{"compound": "Zn2BeTe3", "system": "(100)-oriented slab, thickness ≈ 8 Å, indexed as {110} in the underlying cubic cell, S substituted for the outermost Te", "method": "PBEsol+D3", "electron affinity (EA) [eV]": 4.1}